Calculated properties

monoclinic Ga2O3, Cu(Ga) center, on the Ga site with 6 O neighbours at a mean 2.00 Å, net spin 2 μB at charge 0 and 1 μB at charge -1
functional: DFT-HSE06
ΔQ in the one-dimensional configuration coordinate diagram (0/-1): 1.78 amu^½ Å
max. atomic displacement, 0/-1: 0.18 Å

beta-Si3N4 (space group P63/m), interstitial Ag, net spin 0 μB at charge -1 and 1 μB at charge -2
functional: DFT-r2SCAN
remark: one charge is never the lowest (negative U)
ΔQ in the one-dimensional configuration coordinate diagram (-1/-2): 4.89 amu^½ Å
max. atomic displacement, -1/-2: 0.61 Å

diamond cubic Si (space group Fd-3m), Va(Si) center, net spin 0 μB at charge +2 and 1 μB at charge +1
functional: DD-r2SCAN
remark: may be wrong, to judge by measurements
ΔQ in the one-dimensional configuration coordinate diagram (+2/+1): 1.77 amu^½ Å
max. atomic displacement, +2/+1: 0.14 Å

m-HfO2, Mo(i) center, net spin 1 μB at charge -3 and 0 μB at charge -4
functional: DD-r2SCAN
remark: one charge is never the lowest (negative U)
ΔQ in the one-dimensional configuration coordinate diagram (-3/-4): 6.26 amu^½ Å
max. atomic displacement, -3/-4: 0.40 Å

wurtzite GaN, Sc(Ga)-Va(N) associate, net spin 0 μB at charge +3 and 1 μB at charge +2, in a metastable form at charge +3
functional: DFT-HSE06
remark: the pair isn't bound at some charges
ΔQ in the one-dimensional configuration coordinate diagram (+3/+2): 3.40 amu^½ Å
max. atomic displacement, +3/+2: 0.23 Å

4H-SiC, Pd(Si) center, on the hexagonal site of Si, net spin 2 μB at charge 0 and 3 μB at charge -1
functional: DFT-r2SCAN
ΔQ in the one-dimensional configuration coordinate diagram (0/-1): 0.61 amu^½ Å
max. atomic displacement, 0/-1: 0.07 Å

InGaZnO4 (space group P2/m), Rh on Ga's site, with its cations ordered, net spin 0 μB at charge +2 and 1 μB at charge +1
functional: DFT-HSE06
ΔQ in the one-dimensional configuration coordinate diagram (+2/+1): 2.58 amu^½ Å
max. atomic displacement, +2/+1: 0.17 Å

alpha-quartz SiO2 (space group P3_221), As(O) center, net spin 0 μB at charge +3 and 1 μB at charge +2
functional: DFT-r2SCAN
remark: it has rearranged away from the named sites; an unsure charge correction; a lower state was found
ΔQ in the one-dimensional configuration coordinate diagram (+3/+2): 6.10 amu^½ Å
max. atomic displacement, +3/+2: 0.57 Å

alpha-Al2O3 (space group R-3c), Br on O's site, net spin 0 μB at charge +1 and 1 μB at charge 0
functional: HISS
remark: one charge is never the lowest (negative U)
ΔQ in the one-dimensional configuration coordinate diagram (+1/0): 6.13 amu^½ Å
max. atomic displacement, +1/0: 0.95 Å

bixbyite In2O3 (space group Ia-3), S on O's site, net spin 0 μB at charge +2 and 1 μB at charge +1
functional: HISS
remark: one charge is never the lowest (negative U)
ΔQ in the one-dimensional configuration coordinate diagram (+2/+1): 5.01 amu^½ Å
max. atomic displacement, +2/+1: 0.46 Å

near-interfacial oxygen vacancy in the GeO2/Ge(001) system, 0.1 Å into the amorphous GeO2 from interface 2, at a site bonded to 2 Ge
functional: DFT-HSE06
remark: one site in one model; one charge is only metastable; this method missed its lab check; includes rebonding
ΔQ = (Σ mi ΔR_i²)^½ between charge states 0 and -2: 16.3 amu^½ Å

monoclinic ZrO2 (space group P21/c), Os on Zr's site, net spin 1 μB at charge +3 and 2 μB at charge +2
functional: HISS
ΔQ in the one-dimensional configuration coordinate diagram (+3/+2): 2.00 amu^½ Å
max. atomic displacement, +3/+2: 0.13 Å